First-principles data

compound & space group & method & result \\
\hline
rhombohedral K$_4$BeAs$_2$ (potassium beryllium arsenide) & R$\bar{3}$m & r2SCAN+rVV10 & K/G 2.27; longitudinal sound velocity v$_L$ 3.62 km s⁻¹; transverse sound velocity 1.91 km s⁻¹; mean sound velocity v$_m$ 2.13 km s⁻¹; Debye temperature θ$_D$ 197 K; amorphous limit of the lattice thermal conductivity 0.40 W/(m·K) \\
monoclinic Cd$_2$UO$_5$ (cadmium uranium oxide) & C2/c & r2SCAN & EFG V$_{zz}$ (Cd) 8.24 ×10²¹ V/m²; (V$_{xx}$ − V$_{yy}$)/V$_{zz}$ at the Cd site 0.23; EFG V$_{zz}$ (U) 28.4 ×10²¹ V/m²; (V$_{xx}$ − V$_{yy}$)/V$_{zz}$ at the U site 0.62 \\
cubic intermetallic YCo$_4$Sn$_{12}$ & Im$\bar{3}$ & r2SCAN & DOS(E$_F$) (with SOC) 0.53 per eV per atom \\
tetragonal intermetallic Mg$_2$PtAu$_4$ & I4/mmm & r2SCAN & atomic volume 18.2 Å3/atom \\
Ti5Ta2Al2 & C2/m & r2SCAN & first-neighbor distance r(Ti–Ti) 2.79 Å; shortest Ti–Al distance 2.81 Å; shortest Ta–Al distance 2.82 Å \\
monoclinic ordered MoTe$_{0.5}$Se$_{1.5}$ & Pm & r2SCAN+rVV10 & Fermi-level density of states 0.12 per eV per atom \\
monoclinic Ba$_6$Te$_5$Se & C2/m & r2SCAN+rVV10 & energy above hull (E$_{hull}$) 9 meV atom⁻¹; cohesive energy E$_c$ 4.53 eV per atom; crystallographic density D$_x$ 5.08 g/cc; formation energy E$_f$ calculated with spin–orbit coupling (SOC) -2.146 eV per atom \\
monoclinic LiRuF$_4$ (lithium ruthenium fluoride) & P2$_1$/c & r2SCAN shifted to the HSE06 gap & optical absorption edge at 1 μm⁻¹ (direct transitions only) 2.86 eV; calculated absorption onset energy minus bandgap 0.03 eV; optical absorption edge at 10 μm⁻¹ (direct transitions only) 2.90 eV; direct contribution to the absorption coefficient at 589 nm 0.00 per μm; limiting efficiency of a 0.5-micrometre-thick solar cell based on the direct absorption spectrum 5.9 % \\
triclinic C$_{38}$H$_{36}$ & P$\bar{1}$ & r2SCAN+rVV10 & CBM effective mass 7.40 m_e \\
rhombohedral CsRbPtH$_2$ (cesium rubidium platinum hydride) & R3m & r2SCAN+rVV10 & Bader partial charge averaged over Cs sites 0.74 e; Bader partial charge averaged over Rb sites 0.79 e; Bader partial charge averaged over Pt sites -0.73 e; Bader partial charge averaged over H sites -0.40 e \\
orthorhombic HgCd$_2$Te$_3$ (mercury cadmium telluride) & Cmc2$_1$ & r2SCAN + spin-orbit coupling & valence-band spin-splitting energy 0.00 meV; CB spin splitting 0.00 meV; coefficient α of the linear-in-k spin splitting in the conduction band 0.36 eV Å \\
orthorhombic intermetallic IrPt$_5$ & Cmmm & r2SCAN & second-order elastic constant C$_{11}$ 378 GPa; second-order elastic constant C$_{12}$ 242 GPa; second-order elastic constant C$_{13}$ 242 GPa; second-order elastic constant C$_{22}$ 366 GPa; second-order elastic constant C$_{23}$ 248 GPa; second-order elastic constant C$_{33}$ 377 GPa \\